With MS-PBEl, we obtain for a (10-10) slab of Y3RuGa3Ge2 (P-62m) (17.9-Å-thick slab) a D(E) averaged from about 0.2 eV below to about 0.2 eV above EF of 0.453 states/eV per atom.